Calculated properties

formula & symmetry & system & theory & remark & result \\
\hline
free-standing 2H-MoTe$_2$ monolayer with Mg at the Mo site & - & - & dielectric-dependent range-separated hybrid r2SCAN & the defect holds the carrier little better than the perfect sheet does; such values missed their lab check & charge-state transition level (-2/-1) referenced to the VBM 1.72 eV; charge-state transition level (-2/-1) under the CBM 0.18 eV; vacuum-referenced (-1/-2) charge transition level -3.67 eV \\
in-plane Se divacancy in free-standing monolayer 2H-MoSe$_2$ & - & - & r2SCAN+rVV10 & the carrier is lower when delocalised; such values missed their lab check & charge-state transition level (0/+1) referenced to the VBM -0.46 eV; charge-state transition level (0/+1) under the CBM 2.04 eV; vacuum-referenced (+1/0) charge transition level -6.04 eV \\
wurtzite AlN & - & Ir atom occupying an Al lattice site & DFT-HSE06 & spin-orbit coupling matters here, and is left out; less sure for a partly filled d or f shell; the host's gap may be too narrow & charge-state transition level (-2/-1) referenced to the VBM 4.31 eV; charge-state transition level (-2/-1) under the CBM 1.28 eV; charge-state transition level (-3/-2) referenced to the VBM 5.06 eV; charge-state transition level (-3/-2) under the CBM 0.54 eV \\
adatom of S on free-standing puckered monolayer SnS & - & - & DFT-HSE06 & the defect holds the carrier little better than the perfect sheet does; one charge is never the lowest in HSE06 (negative U); such values missed their lab check & charge-state transition level (0/+1) referenced to the VBM 0.11 eV; charge-state transition level (0/+1) under the CBM 2.12 eV; vacuum-referenced (+1/0) charge transition level -5.10 eV \\
diamond cubic Si & - & Al–Al complex (Al$_\text{Si}$–Al$_\text{Si}$), most stable configuration of each charge state & DFT-r2SCAN & the pair may not be bound; one charge would lose its carrier to a band & charge-state transition level (-2/-1) referenced to the VBM 0.83 eV; rate of change with pressure of E$_T$ − E$_V$ for the (-1/-2) level -2 meV/GPa; d[E$_C$ − ε(-1/-2)]/dP -15 meV/GPa \\
monoclinic HfO2 & P21/c & As on O's site, on the O site with 3 Hf neighbours at a mean 2.08 Å, net spin 0 μB at charge +1 and 1 μB at charge 0 & DFT-HSE06 & it has rearranged away from the named sites; one charge is never the lowest (negative U) & charge-state transition level (0/+1) referenced to the VBM 3.63 eV; charge-state transition level (0/+1) under the CBM 2.09 eV \\
wurtzite BeO & P63mc & vacancy of O, in its lowest form at each charge & DD-r2SCAN & not checked against measurements & charge-state transition level (0/+1) referenced to the VBM 5.32 eV; rate of change with pressure of E$_T$ − E$_V$ for the (+1/0) level -21 meV/GPa; d[E$_C$ − ε(+1/0)]/dP 72 meV/GPa \\
α-quartz SiO$_2$ & P3$_2$21 & Si vacancy defect, net magnetization 1 μB (q = -3), 0 μB (q = -4), metastable geometry for q = -3 & DFT-HSE06 & an unsure charge correction & charge-state transition level (-4/-3) referenced to the VBM 5.11 eV; charge-state transition level (-4/-3) under the CBM 2.71 eV \\
Hf on W's site in free-standing monolayer 2H-WSe2 & - & - & r2SCAN+rVV10 & such values missed their lab check & charge-state transition level (0/+1) referenced to the VBM -0.18 eV; charge-state transition level (0/+1) under the CBM 1.88 eV; vacuum-referenced (+1/0) charge transition level -5.52 eV; charge-state transition level (-1/0) referenced to the VBM 0.60 eV; charge-state transition level (-1/0) under the CBM 1.10 eV; vacuum-referenced (0/-1) charge transition level -4.75 eV \\
MgO & Fm$\bar{3}$m & Ce atom occupying a Mg lattice site & DFT-HSE06 & less sure for a partly filled d or f shell; the host's gap may be too narrow; not checked against measurements & charge-state transition level (+1/+2) referenced to the VBM 2.98 eV; charge-state transition level (+1/+2) under the CBM 3.56 eV \\
Si2ON2 & Cmc21 & Ca on Si's site & DD-RSH-CAM & a charge may not be stable; the host's gap may be too wide & charge-state transition level (-1/0) referenced to the VBM 2.58 eV; charge-state transition level (-1/0) under the CBM 5.53 eV \\
vacancy of Mo in free-standing monolayer MoSSe (Janus 2H) & - & - & r2SCAN+rVV10 + SOC & such values missed their lab check & charge-state transition level (0/+1) referenced to the VBM -0.04 eV; charge-state transition level (0/+1) under the CBM 1.64 eV; vacuum-referenced (+1/0) charge transition level -5.85 eV; charge-state transition level (-1/0) referenced to the VBM 0.88 eV; charge-state transition level (-1/0) under the CBM 0.72 eV; vacuum-referenced (0/-1) charge transition level -4.94 eV \\
Ta$_3$N$_5$ & Cmcm & Cu atom occupying a Ta lattice site, 8f site, 6-fold N coordination, ⟨d⟩ = 2.09 Å & r2SCAN with HSE06 band edges & less sure for a partly filled d or f shell; this method missed its lab check & charge-state transition level (+1/+2) referenced to the VBM 1.16 eV; charge-state transition level (+1/+2) under the CBM 1.11 eV; charge-state transition level (-2/+1) referenced to the VBM 1.20 eV; charge-state transition level (-2/+1) under the CBM 1.07 eV; charge-state transition level (-3/-2) referenced to the VBM 1.27 eV; charge-state transition level (-3/-2) under the CBM 1.00 eV \\
InGaZnO$_4$ & P2/m & W–vacancy complex (W$_\text{In}$–Vac$_\text{Ga}$), cations ordered, energetically most favourable configuration at each charge & DFT-HSE06 & not checked against measurements & charge-state transition level (+1/+2) referenced to the VBM 0.70 eV; rate of change with pressure of E$_T$ − E$_V$ for the (+2/+1) level -17 meV/GPa; d[E$_C$ − ε(+2/+1)]/dP 40 meV/GPa \\
Cl_Se substitutional impurity in free-standing monolayer SnSe with a puckered honeycomb lattice & - & - & DFT-HSE06 & the same atoms are lower as another defect; such values missed their lab check & charge-state transition level (-1/+1) referenced to the VBM 1.20 eV; charge-state transition level (-1/+1) under the CBM 0.40 eV; vacuum-referenced (+1/-1) charge transition level -3.57 eV \\
beta-Ga2O3 & C2/m & F on O's site, on the 4i site with 3 Ga neighbours at a mean 1.91 Å & r2SCAN with HSE06 band edges + a hydrogenic model with r2SCAN's band mass & the host's gap may be too narrow; this method missed its lab check & charge-state transition level (0/+1) referenced to the VBM 4.17 eV; charge-state transition level (0/+1) under the CBM 0.03 eV \\